At the r2SCAN meta-GGA level, Ga3PAs2 (P3m1) shows a bulk modulus B0 of 79 GPa.
At the DFT-LDA level, Pb4C3Ge (R3m) shows a calculated band-gap energy of 0.00 eV.
At the PBE0@PBE level, MgPb3O4 (I4mm) shows a calculated band-gap energy of 3.67 eV.
According to DFT (PBEsol), NaLiMn2Te4 (Pm) (remark: doubtful: it includes the strain energy of another functional's geometry) has a formation energy from the elements of -0.20 eV/atom.